Calculations on a neutral V_Y center (site 2 of 2) in InScY2N4 (Pmm2, orthorhombic) (32-atom cell, μ_i = μ_i(pure element)) with r²SCAN yield an energy of formation of 9.17 eV.
Calculations on a neutral V_Sb center in PtSr2NSb (P4/mmm, tetragonal) (30-atom cell, μ_i = μ_i(pure element)) with GGA-PBEsol yield an energy of formation of 1.26 eV.
With r²SCAN, we obtain for a neutral Pt vacancy in Ba2PtSi (R3m) (28-atom cell, from the pure elements) an energy of formation of 2.43 eV.
With GGA-PBEsol, we obtain for a neutral V_Ga center (site 2 of 2) in Ga2In5As7 (R3m, rhombohedral) (42-atom cell, μ_i = μ_i(pure element)) (remark: doubtful: it relaxed to a cell whose proportions differ from the given one's by over 8%) an energy of formation of 3.15 eV.
With PET-OMAD-S (machine-learned potential), we obtain for a neutral Pt_Y center in BiPt2Y2 (P4/mbm, tetragonal) (30-atom cell, μ_i = μ_i(pure element)) an energy of formation of 3.04 eV.
Calculations on a neutral Pd-on-Mg antisite in MgScPd6 (P4/mmm) (32-atom cell, from the pure elements) with MACE-MPA-0 (machine-learned potential) yield an energy of formation of 1.87 eV.
Calculations on a neutral V_O center (2-fold site) in AgRuO3 (Pmmm, orthorhombic) (30-atom cell, μ_i = μ_i(pure element)) with HSE (remark: doubtful: it includes the strain energy of another functional's geometry) yield an energy of formation of 2.89 eV.
With HSE, we obtain for a neutral Zr-on-Ti antisite in Ba2ZrTiO6 (Fm-3m) (40-atom cell, from the pure elements) (remark: doubtful: it includes the strain energy of another functional's geometry) an energy of formation of -0.67 eV.
Calculations on a neutral Ga_Cu center in Ga3CuPd4Y2 (P-4m2, tetragonal) (40-atom cell, μ_i = μ_i(pure element)) with r2SCAN+SOC (remark: doubtful: it includes the strain energy of another functional's geometry) yield an energy of formation of -0.74 eV.
With PET-OMat-S (machine-learned potential), we obtain for a neutral V_Hf center (next to 2 S and 4 Se) in Hf4SSe4Te3 (P1, triclinic) (24-atom cell, μ_i = μ_i(pure element)) (remark: doubtful: it includes the strain energy of another functional's geometry) an energy of formation of 6.04 eV.
With r2SCAN+D3(BJ)-ATM, we obtain for a neutral B interstitial in PdAuIn4 (P4/mmm) (24-atom cell, from the pure elements) an energy of formation of 2.87 eV.
With PET-OMAD-S (machine-learned potential), we obtain for a neutral V_Zn center in ZnRh2Hf (P4/mmm, tetragonal) (32-atom cell, μ_i = μ_i(pure element)) an energy of formation of 2.30 eV.